cesium palladium copper chloride Cs2PdCuCl6 in I4/mmm, neutral Cs self-interstitial (Cs_i), 30-atom cell / r²SCAN / density of states within about 0.4 eV of the Fermi energy 0.198 states/eV per atom